## GaInAs2 in P3m1, -1% biaxial strain in the (10-10) plane
LAK results
theoretical VBM–CBM gap: 0.23 eV
expt.: Ga0.5In0.5As (alloy, F-43m): band gap = 0.72 eV (polycrystal, 300 K, direct, n = 5e16 to 2.5e18 cm-3, photoconductivity)

## Co5Fe in P2/m, +3.6% shear strain between [010] and [001]
PBEsol results
theoretical VBM–CBM gap: 0.00 eV